Simulation summary

RbNaHg<sub>2</sub>Br<sub>6</sub> (No. 148) by r²SCAN => formation energy -1.19 eV per atom
TiTaNb<sub>2</sub>C<sub>3</sub> (No. 160) by PET-OMat-S (machine-learned potential) => formation energy -0.63 eV per atom
Co6Pd2FeNi (Amm2) by DFT-LDA (remark: doubtful: it includes the strain energy of another functional's geometry) => formation energy 0.08 eV per atom
In3Ga3P2As4 (C222) by MACE-MPA-0+D3(BJ) (machine-learned potential) => formation energy -0.24 eV per atom
Mo2Se3Te (Pm), sheet, 1 layer by HSE06+D3(BJ) (remark: doubtful: it includes the strain energy of another functional's geometry) => formation energy -0.39 eV per atom
K<sub>2</sub>CdGeSe<sub>4</sub> (No. 82) by PET-OMat-S (machine-learned potential) => formation energy -0.79 eV per atom
Cd<sub>2</sub>Sn<sub>2</sub>P<sub>3</sub>Sb (No. 5) by revTPSS (remark: doubtful: it includes the strain energy of another functional's geometry) => formation energy -0.01 eV per atom
Rb<sub>2</sub>K<sub>2</sub>Zn<sub>2</sub>SiGe (No. 38) by r²SCAN => formation energy -0.13 eV per atom
Nb4AuSiC2 (P-6m2) by GGA-PBEsol => formation energy -0.55 eV per atom
Zr2Mo3Ge4 (P21/c) by HSE (remark: doubtful: it includes the strain energy of another functional's geometry) => formation energy -0.51 eV per atom
CsCuS (No. 63) by PET-OMat-S (machine-learned potential) => formation energy -0.79 eV per atom
Mg2Si (P4/nmm) by HSE (remark: doubtful: it includes the strain energy of another functional's geometry) => formation energy -0.07 eV per atom; vs measured: Mg2Si (cubic, Fm-3m): formation enthalpy -63.59 kJ/mol
Au4GaSnSb2 (I4/mmm) by PET-MAD-S 1.6 (machine-learned potential) => formation energy 0.00 eV per atom
MgYRh (No. 189) by GGA-PBEsol => formation energy -0.60 eV per atom
PdIn3 (Cmcm) by PET-OMat-S (machine-learned potential) => formation energy -0.28 eV per atom
Ti3MoCo2 (P4/mmm) by r²SCAN+rVV10 => formation energy -0.23 eV per atom
ordered Rb2Al0.5In0.5Ga2 (Imm2) by PET-OMat-S (machine-learned potential) => formation energy -0.09 eV per atom
Ba2SrFe2SnO9 (P-3m1) by HSE => formation energy -2.06 eV per atom
HfAu<sub>4</sub>Hg (No. 12) by BEEF-vdW (remark: doubtful: it relaxed to a cell whose proportions differ from the given one's by over 8%) => formation energy -0.19 eV per atom
Zn<sub>5</sub>S<sub>4</sub>Se (No. 82) by r²SCAN => formation energy -0.95 eV per atom
Cu<sub>2</sub>HgSiSSe<sub>3</sub> (No. 8) by r²SCAN+D3(BJ)+SOC (remark: doubtful: it includes the strain energy of another functional's geometry) => formation energy -0.39 eV per atom
BeCdSe2 (Pna21) by MACE-MPA-0+D3(BJ) (machine-learned potential) => formation energy -0.66 eV per atom
PbSi4 (Imm2) by DFT-LDA (remark: doubtful: it includes the strain energy of another functional's geometry) => formation energy 0.22 eV per atom
Lu<sub>4</sub>HfN<sub>4</sub> (No. 87) by GGA-PBEsol => formation energy -1.72 eV per atom